First-principles data

Formula & Symmetry & System & Method & Young's modulus E in the linear elastic regime [GPa] \\
\hline
cubic AlN & F$\bar{4}$3m & [100] tensile deformation with full transverse and shear relaxation & r²SCAN & 198 \\